crystal & method & shortest bond from adsorbate Ir to surface Al [Å] & shortest bond from adsorbate Ir to surface Ir [Å] & shortest bond from adsorbate C to surface Ir [Å] & longest Ir-C bond length within the adsorbate [Å] & C-C bond length within the adsorbate [Å] & C-O bond length within the adsorbate [Å] \\
\hline
Ir(CH$_2$CHCH$_2$)(CO)$_2$ adsorbed on the Al/Ir termination of IrAl(110) & rev-vdW-DF2 & 2.45 & 2.81 & 1.97 & 2.18 & 1.42 & 1.19 \\